WC gives ordered CdScIn₀.₅Ga₀.₅O₄ [C2/m] (remark: doubtful) a m_h* (harmonic average over directions) of 1.596 m0.

optB88-vdW predicts that WS3 [Pm-3m] (remark: doubtful) has a lowest zone-center optical phonon frequency (negative if imaginary) of 34.00 cm⁻¹.